r2SCAN+rVV10 run on octafluorocyclobutane adsorbed on bare Ta(110), molecularly adsorbed at 0.81 per nm² finished: shortest nonbonded distance from adsorbate F to surface Ta = 3.29 Å
DFT (r2SCAN) run on palladium silicide (P-62m), Fe2P prototype, [2-1-10] tensile loading, all other stresses zero finished: true tensile stress (at 13.8% tensile strain) = 7.26 GPa, true tensile stress (at 14.3% tensile strain) = 7.29 GPa, true tensile stress (at 15% tensile strain) = 7.24 GPa, true tensile stress (at 17.5% tensile strain) = 6.71 GPa
DFT (r2SCAN) run on monoclinic (P21/c) ZrO2 with Sc on 3.12% of the cation sites and H on 1.56% of the anion sites, stress-free, one quasi-random Zr31ScO63H cell finished: mean static permittivity (at fixed strain) = 19.8, lowest principal static permittivity (at fixed strain) = 16.5, middle principal static permittivity (at fixed strain) = 20.7, highest principal static permittivity (at fixed strain) = 22.2
r2SCAN with HSE06 band edges run on Al3InP4 (P-43m), Co_In, alloy with ordered site occupancies (remark: this method missed its lab check) finished: highest stable charge = 1 e, lowest stable charge = -1 e
r2SCAN+rVV10 run on supported Ni_4 cluster on bare c-TaN(100) with a distorted substrate, lowest-energy isomer identified, without surface reaction (remark: this method missed its lab check; a much lower form may have been missed; the slab's magnetism may be an artefact; the heaped form may be barely stable, or a saddle; a soft, vacancy-free slab, unlike the real crystal; the flat form isn't level) finished: binding energy per atom against isolated adatoms (positive if bound) = 0.49 eV, energy to detach one atom as an isolated adatom = 0.64 eV
PBEsol on r2SCAN geometries run on AlOs (Pm-3m), Cd_Os (remark: not checked against measurements) finished: solution energy (against bulk Cd and bulk Os) = 0.97 eV
HSE06 on r2SCAN geometries run on indium gallium oxide (amorphous, 1 In per 1 Ga), O atom (bonded to 2 In and 1 Ga; 3.25 Å from the defect) at interstitial H (charge +1; as a hydroxyl; nearest metals Ga at 2.5 Å, In at 2.6 Å, In at 2.9 Å, Ga at 3.1 Å and Ga at 3.2 Å) (remark: such values missed their lab check; a learned potential made the glass) finished: quadrupole coupling C_Q of ¹⁷O = 3.26 MHz
r2SCAN on HSE06 geometries run on α-quartz SiO2 (P3221), S on O's site next to Sn on Si's site, charge -1, spin 1/2, about C1 symmetry, nucleus: S with 1 Si at 2.04 Å and 1 Sn at 2.49 Å, part of the defect, 2.49 Å from the atom with the most spin finished: quadrupole coupling eQVzz/h of ³³S = 19.5 MHz, net spin on the atom (in its Voronoi cell) = 0.282 electrons
HSE06 on r2SCAN geometries run on cadmium telluride (F-43m), S on Te's site at the Cd core of the 30° Shockley partial, Burgers vector 1/6⟨112⟩, line along ⟨110⟩, glide plane (111), core structure: glide set, unreconstructed, one defect per 18.5 Å of line (remark: the same calculation in r2SCAN missed its lab check in Si) finished: binding energy to the dislocation (positive if they attract, charge 0) = 0.14 eV
DFT (r2SCAN) run on gallium zinc oxide (amorphous, 1 Ga per 5 Zn), O atom (bonded to 1 Ga and 2 Zn; 2.88 Å from the defect) at interstitial H (charge -1; as H on metal; nearest metals Zn at 1.6 Å, Zn at 1.7 Å, Zn at 3.1 Å, Zn at 3.5 Å and Ga at 3.5 Å) (remark: such values missed their lab check; a learned potential made the glass; usually not the lowest form at this charge; includes a lasting rearrangement of the glass) finished: quadrupole coupling C_Q of ¹⁷O = 5.54 MHz, field-gradient asymmetry η = 0.87
r2SCAN+rVV10//rev-vdW-DF2 run on HI* dissociation into H* and I* on CH2CHCHCH2-covered Mo(110) (CH2CHCHCH2 coverage 1.8 nm⁻²), lateral cell area: 1.12 nm² (remark: the same calculation in rev-vdW-DF2 missed its lab check on clean surfaces' barriers; the layer has a lower arrangement that the search missed; the saddle is mainly another motion than the bond's breaking) finished: activation barrier from the adsorbed reactant = 0.15 eV, reverse activation barrier from the separately adsorbed products = 3.10 eV
r2SCAN+rVV10 + harmonic transition-state theory on rescaled rev-vdW-DF2 geometries and vibrations run on out-diffusion of fluorine at the (100) face of rhodium, 1.7 F atoms/nm², from the most stable site 2.15–4.3 Å below the surface to the most stable surface site (remark: not checked against measurements; the saddle leads to a state with a displaced host atom) finished: log10 of the rate constant in s⁻¹ (200 °C) = 12.9, log10 of the rate constant in s⁻¹ (300 °C) = 12.9, log10 of the rate constant in s⁻¹ (400 °C) = 13.0
r2SCAN on HSE06 geometries run on zinc-blende gallium(III) phosphide (F-43m), Hf_Ga, charge -1, spin 1, about C3v symmetry, nucleus: P with 3 Ga at 2.34 Å and 1 Hf at 2.49 Å, 2.49 Å from the atom with the most spin finished: net spin on the atom (in its Voronoi cell) = 0.055 electrons
DD-PBE0 on HSE06 geometries run on β-Si3N4 (P63/m), Pd on Si's site, charge -2, spin 1, about Cs symmetry, nucleus: N with 2 Si at 1.65 Å and 1 Pd at 2.06 Å, 2.06 Å from the atom with the most spin finished: isotropic ¹⁴N hyperfine coupling a = 22.5 MHz, axial ¹⁴N hyperfine coupling b (A∥ = a + 2b) = 4.41 MHz, quadrupole coupling eQVzz/h of ¹⁴N = -2.16 MHz, net spin on the atom (in its Voronoi cell) = 0.176 electrons
r2SCAN with HSE06 band edges run on Ga3AlP4 (P-43m), interstitial Pd, an ordered alloy (remark: not converged with the cell's size; a lower state may be missing; less sure for a partly filled d or f shell; a charge may not be stable) finished: transition level above valence band (+1/0) = 0.04 eV, transition level below conduction band (+1/0) = 2.24 eV
HSE06 on r2SCAN geometries run on In2O3 in the amorphous state, In atom (bonded to 4 O at 2.04 to 2.12 Å) (the lower in coupling of 2 such), undefected host, quenched structure no. 7 (remark: such values missed their lab check, which had only other elements; a learned potential made the glass) finished: quadrupole coupling C_Q of ¹¹⁵In = 171 MHz
HSE06 on r2SCAN+rVV10 geometries run on wurtzite AlN with Zn on 8.33% of the cation sites and Zr on 8.33% of the cation sites, (0001) film at -3% biaxial strain, one quasi-random Al40Zn4Zr4N48 cell, lowest unconstrained path found for polarization reversal in 48 formula units (remark: not checked against measurements) finished: switching barrier = 92.2 meV per formula unit
hybrid DFT (HSE06) run on cubic diamond (carbon), S_C-O_C associate, charge +1, spin 1/2, about Cs symmetry, nucleus: C with 4 C at 1.53 to 1.55 Å, 2.33 Å from the atom with the most spin, mean of 2 alike finished: principal ¹³C hyperfine value (smallest in size) = 39.2 MHz, principal ¹³C hyperfine value (middle in size) = 39.5 MHz, principal ¹³C hyperfine value (largest in size) = 53.5 MHz, core-polarization part of the isotropic ¹³C hyperfine coupling = -3.91 MHz
LAK on r2SCAN geometries run on indium zinc oxide (amorphous, 1 In per 5 Zn), O atom (bonded to 4 Zn; 2.59 Å from the defect) at an O vacancy holding two H (charge 0; as two H on metals; the missing O was bonded to 4 Zn; nearest metals Zn at 1.7 Å, Zn at 2.0 Å, Zn at 2.1 Å, Zn at 2.6 Å and In at 3.1 Å) (remark: such values missed their lab check; a learned potential made the glass) finished: quadrupole coupling C_Q of ¹⁷O = 0.92 MHz
r2SCAN ΔSCF on r2SCAN+rVV10 geometries run on hydroxylated hexagonal La2O3(0001) surface at a coverage of 10.0 OH nm⁻², C atom (bonded to O and 2 C, and to O of the surface) of intact adsorbed hexafluoroacetylacetone (enol), at a coverage of 0.83/nm² (remark: not checked against measurements; one of several forms of this termination; the surface is metastable, as it has a lower form; a bond of the surface opens; a little less sure, as it converged slowly) finished: core-level C 1s binding-energy shift (relative to C bonded to O and 2 C in gaseous Hhfac, 1.23, 1.43 and 1.54 Å from its heavy neighbours) = -2.45 eV, final-state (screening) part of the C 1s shift (relative to C bonded to O and 2 C in gaseous Hhfac, 1.23, 1.43 and 1.54 Å from its heavy neighbours) = -1.07 eV
LAK on r2SCAN geometries run on amorphous In-Ga-Zn oxide (In:Ga:Zn = 2:3:1), O atom (bonded to 1 In and 2 Ga; 3.84 Å from the defect) at interstitial H (charge -1; as a hydroxyl; nearest metals Zn at 2.2 Å, In at 2.4 Å, In at 2.6 Å, In at 2.8 Å and Ga at 3.3 Å) (remark: such values missed their lab check; a learned potential made the glass; metals trap two of the electrons, and in HSE06 such forms are almost never as stable as charge +1) finished: quadrupole coupling C_Q of ¹⁷O = 5.07 MHz
hybrid DFT (HSE06) run on 4H-silicon carbide (P63mc), complex formed by a Si-site vacancy and vanadium at the Si position, 4H polytype, charge -1, spin 1, on the hexagonal site of Si and the quasi-cubic site of Si, about Cs symmetry, nucleus: V with 4 C at 1.77 to 2.01 Å, part of the defect, 3.1 Å from the atom with the most spin finished: net spin on the atom (in its Voronoi cell) = -0.115 electrons, net s spin on the atom (in its PAW sphere) = -0.001 electrons, net d spin on the atom (in its PAW sphere) = -0.115 electrons
DD-PBE0 on r2SCAN geometries run on an extra La atom in amorphous CaMgSi2O6, charge +2, Fermi level at mid-gap, mean over cells' lowest sites (remark: not checked against measurements; a learned potential made the glass; charge or spin leaves the guest in some cells; an electronic state is unsure) finished: solution energy (against a free La atom) = -7.37 eV
DFT (r2SCAN) run on interstitial Ag in amorphous SiOCN containing 11% H, defect charge +1, E_F at mid-gap, mean over cells (lowest-energy site in each) (remark: not checked against measurements; the glass is a bond-switching model) finished: solution energy (against bulk Ag) = 1.98 eV, solution energy (against a free Ag atom) = -0.89 eV
binary-encounter-Bethe (BEB) theory on G0W0 levels//ωB97X-D3(BJ) run on gaseous SiO(OH)2, name: dihydroxooxosilicon (remark: not checked against measurements) finished: electron energy at the peak of the ionization cross section = 90 eV
PBEsol on HSE06 geometries run on monoclinic zirconium dioxide (P21/c), F_i-N_O associate, charge -1, spin 1/2, on the O site with 3 Zr at a mean 2.09 Å, about C1 symmetry, nucleus: Zr with 6 O at 2.08 to 2.32 Å, 1 N at 2.12 Å and 1 F at 2.28 Å, 2.12 Å from the atom with the most spin (remark: this charge is never the stable one; the isotropic part lacks core polarization) finished: axial ⁹¹Zr hyperfine coupling b (A∥ = a + 2b) = -2.81 MHz
HSE06 + transition-state theory with a kT/h prefactor run on germanium dangling bond back-bonded to three germanium atoms near the interface of GeO2 with Ge(111), 1.0 Å into the Ge from interface 1, total charge 0, reaction: Ge• + H2 → Ge-H + H (remark: one path at one site in one model; the released atom ends up bonded, not free; may include a change elsewhere in the stack; the reactants have a lower arrangement; not checked against measurements) finished: log10 of the zero-point-corrected forward rate per second (at 125 °C) = 1.2, log10 of the zero-point-corrected forward rate per second (at 400 °C) = 6.2
rev-vdW-DF2 run on Si at the coincidence interface of Ru(0001) with two sheets of graphene, one solute atom per 0.82 nm², matched at 13:16 surface cells, rotated by 13.9°, graphene strained by -1% and -1% (remark: not checked against measurements; an idealized interface, with no sites tried inside the graphene) finished: segregation energy from a substitutional site in bulk Ru (negative if bound) (most stable site) = -1.13 eV
transition-state theory on r2SCAN+rVV10 run on amorphous As2Se3, one NO molecule, at one cell's bottleneck, centred 2.4 Å from the nearest atom of the undisturbed glass, closest contact N to Se 2.61 Å (remark: not checked against measurements; a learned potential made the glass; the search can miss sites where the gas takes an electron or reacts; uncertain by an order of magnitude or more; a real film may be far more permeable) finished: log10 of the permeability in mol/(m s Pa) (that cell's, dilute gas, 25 °C) = -23.7, log10 of the permeability in mol/(m s Pa) (that cell's, dilute gas, 200 °C) = -20.7, log10 of the permeability in mol/(m s Pa) (that cell's, dilute gas, 400 °C) = -19.1
HSE06 on r2SCAN geometries run on amorphous In-Ga-Zn oxide (In:Ga:Zn = 1:4:1), Ga atom (bonded to 4 O; 3.29 Å from the defect) at an O vacancy (charge +2; the missing O was bonded to 3 Ga; nearest metals Ga at 2.4 Å, Ga at 2.7 Å, Ga at 2.9 Å, Ga at 3.3 Å and Ga at 3.5 Å) (remark: such values missed their lab check; a learned potential made the glass) finished: quadrupole coupling C_Q of ⁷¹Ga = 24.5 MHz
PBEsol ΔSCF on r2SCAN+rVV10 geometries run on bare W(110), surface W atom (bonded to 10 W, and to F of the adsorbate; level with the adsorbate-free surface's top heavy atom; one of 8 alike) beside the adsorbed product of the step WF4* → WF3* + F* (earlier: WF6 dissociates at its bond to F, then the fragment gives F to the face), coverage 0.88 per nm² (remark: its lab check passed, but had no case like this; the product may have lower forms) finished: core-level W 4f7/2 binding energy (from the Fermi level, calibrated to one measured line) = 31.43 eV, core-level W 4f7/2 binding-energy shift (relative to the substrate's own line) = 0.04 eV
HSE06 on r2SCAN+rVV10 geometries run on Ba-doped m-ZrO2 (P21/c), 6.25 cat% Ba, with 3.12% compensating O vacancies, epitaxially strained to the (001) plane of the polar phase at -2% biaxial strain, in its own lowest-energy orientation, single Zr30Ba2O62 SQS (remark: not checked against measurements) finished: energy relative to the polar Pca21 film = -23.4 meV per formula unit